First-principles data

PET-OMat-S (machine-learned potential) predicts that RbCoO2 (P63/mmc) has a bulk modulus B0 of 104 GPa.

WC predicts that CuAl6 (C2/m) (at 15 GPa) has a theoretical Eg of 0.0 eV.

BEEF-vdW predicts that ZnMnPbF₆ (P312, no. 149) has a largest atomic spin magnetic moment of 4.580 μB.

AM05 gives Fe₇Mo (P-6m2, no. 187) a magnetization M of 0.1 Bohr magnetons per atom.

DFT (LDA) predicts that face-centered cubic Au has an electronic DOS in a window of about ±0.2 eV centered on the Fermi energy of 0.279 states/eV per atom and an average electron speed at the Fermi level of 13.49 10⁵ m/s.

r2SCAN+D3(BJ) predicts that AlSBr (R3m, no. 160) has a ΔE relative to P21/m of 8.03 meV/atom.

DFT-r2SCAN predicts that Li₃SO₄F (P-43m, no. 215) has a me* of 0.70 mₑ.

PBE0@PBE predicts that a 2D sheet of SnSe (under an in-plane biaxial strain of +6%) has a theoretical minimum direct energy gap of 2.171 eV.

DFT-PBEsol predicts that InVO4 (Cmcm) has a Debye temperature (elastic) of 416.5 K.

DD-r2SCANH predicts that CaLa2PbO6 (R-3) (on the lattice of CaLa2GeO6) has a theoretical minimum direct energy gap of 6.626 eV.

HSE06+D3 gives AuC₆F₅ (Cmcm, no. 63) a theoretical Eg of 2.8 eV.

DFT-PBEsol gives HfZrSbAs (P-6m2) an average volume per atom of 21 Å3/atom.